Simulation summary

[DFT-r2SCAN] monoclinic Sr2Ca3Rh2 [C2/m]: permittivity at 633 nm (ε1) = -2.6, permittivity at 633 nm (ε2) = 14
[DFT-r2SCAN] orthorhombic NbPtZn [Immm]: permittivity at 633 nm (ε1) = -6.9, permittivity at 633 nm (ε2) = 36
[DFT-r2SCAN] orthorhombic CrB [Cmcm]: permittivity at 633 nm (ε1) = -3.6, permittivity at 633 nm (ε2) = 18
[DFT-r2SCAN] PdSnGe [F-43m]: permittivity at 633 nm (ε1) = -5.6, permittivity at 633 nm (ε2) = 23
[DFT-r2SCAN] orthorhombic SrMgCu [Immm]: permittivity at 633 nm (ε1) = -9.2, permittivity at 633 nm (ε2) = 11
[DFT-r2SCAN] monoclinic CaRhGe [P21/c]: permittivity at 633 nm (ε1) = -0.36, permittivity at 633 nm (ε2) = 15
[DFT-r2SCAN] orthorhombic Cs4AgAu3 [Pmm2]: permittivity at 633 nm (ε1) = 5.9, permittivity at 633 nm (ε2) = 7.1
[DFT-r2SCAN] orthorhombic HfNb2Mn [Immm]: permittivity at 633 nm (ε1) = 6.2, permittivity at 633 nm (ε2) = 32
[DFT-r2SCAN] monoclinic Y2CuAl2 [C2/m]: permittivity at 633 nm (ε1) = -4.9, permittivity at 633 nm (ε2) = 14
[DFT-r2SCAN] tetragonal Hf3Cu4 [I4/mmm]: permittivity at 633 nm (ε1) = 6.2, permittivity at 633 nm (ε2) = 23
[DFT-r2SCAN] tetragonal ordered In0.5Ga0.5Sn [P4/mmm]: permittivity at 633 nm (ε1) = -41, permittivity at 633 nm (ε2) = 25
[DFT-r2SCAN] Ag2AuGa [P4/mmm]: permittivity at 633 nm (ε1) = -19, permittivity at 633 nm (ε2) = 10
[DFT-r2SCAN] hexagonal ZrAl2B6 [P6/mmm]: permittivity at 633 nm (ε1) = 0.84, permittivity at 633 nm (ε2) = 14
[DFT-r2SCAN] monoclinic Cu2O [P21/m]: permittivity at 633 nm (ε1) = 7.7, permittivity at 633 nm (ε2) = 6.7
[DFT-r2SCAN] trigonal Ti4CP2N [P-3m1]: permittivity at 633 nm (ε1) = 5.8, permittivity at 633 nm (ε2) = 20
[DFT-r2SCAN] MgMnGe [P4/nmm]: permittivity at 633 nm (ε1) = 13, permittivity at 633 nm (ε2) = 20
[DFT-r2SCAN] MgPd3In2 [P-3m1]: permittivity at 633 nm (ε1) = -7.3, permittivity at 633 nm (ε2) = 3.0
[DFT-r2SCAN] La2NiAu [Pmc21]: permittivity at 633 nm (ε1) = -6.6, permittivity at 633 nm (ε2) = 19
[DFT-r2SCAN] Yb2IrGe2 [C2/m]: permittivity at 633 nm (ε1) = 1.3, permittivity at 633 nm (ε2) = 16
[DFT-r2SCAN] tetragonal ordered Ti2Ga0.5Al2.5 [P4/m]: permittivity at 633 nm (ε1) = 1.2, permittivity at 633 nm (ε2) = 20
[DFT-r2SCAN] trigonal YScCSe [P-3m1]: permittivity at 633 nm (ε1) = 12, permittivity at 633 nm (ε2) = 9.0
[DFT-r2SCAN] tetragonal Mg3WPd12 [P4/mmm]: permittivity at 633 nm (ε1) = -8.8, permittivity at 633 nm (ε2) = 24
[DFT-r2SCAN] orthorhombic HfTiB3 [Cmcm]: permittivity at 633 nm (ε1) = 7.2, permittivity at 633 nm (ε2) = 18
[DFT-r2SCAN] monoclinic Y2CuGa2 [C2/m]: permittivity at 633 nm (ε1) = -4.8, permittivity at 633 nm (ε2) = 13